{"compound": "monoclinic ZrO2(001) hydroxylated to 7.5 bridged OH groups/nm²", "system": "surface O atom (bonded to 2 Zr, and to Hf of the adsorbate; 0.2 Å below the adsorbate-free surface's top heavy atom) beside the adsorbed product of the step O-H* + O-Hf(NEtMe)3* → (O)2Hf(NEtMe)2* + HNEtMe (earlier: Hf(NEtMe)4 binds at O-H and loses NEtMe as HNEtMe), surface concentration Γ = 0.93 nm⁻²", "method": "r2SCAN+rVV10", "remark": "the product may have lower forms", "smallest bonded O–Zr distance [Å]": 2.15, "longest O–Zr bond length [Å]": 2.17, "bond length between surface O and adsorbate Hf [Å]": 1.98}